Calculated properties

(310) Ti2Ir2PtZn surface (space group C2/m) by RPBE -> DFT-RPBE CO adsorption energy -1.53 eV
Bi2Te3 (space group P-3c1) by r2SCAN+D4 -> density 7.19 g/cm^3, E_compound − E_competing phases 13 meV per atom [observed: Bi2Te3 (rhombohedral, R-3m): density = 7.7 g/cm³ (293 K)]
(001) MgTiV2O8 surface (space group C2/m) by r2SCAN -> surface energy 0.8 J m⁻²
(001) Au9Ti24N16 surface (space group Cm) by r2SCAN -> r²SCAN adsorption energy E_ads of molecularly adsorbed H2O -0.27 eV
W14O41(O2) (space group P-1) by r2SCAN -> density 6.86 g/cm^3, E_compound − E_competing phases 35 meV per atom, cohesive energy Ec 6.34 eV atom⁻¹
CuCd2InS4 (space group I-42m) by r2SCANh -> net magnetic moment μ 0.0 Bohr magnetons per atom
Cu2ZnSiSe3S (space group Cm), arsenic substituting for selenium by the study of a defect (r2SCAN, against HSE06's band edges) -> formation energy of the defect with the Fermi level at mid-gap, under growth conditions that favour it 0.64 eV
ThGeS4 (space group I4_1/a) by G₀W₀@r2SCAN (with r2SCAN's spin-orbit coupling added) -> calculated G0W0+SOC direct band gap 2.15 eV, calculated difference between the direct and fundamental band gaps (G0W0+SOC) 0.32 eV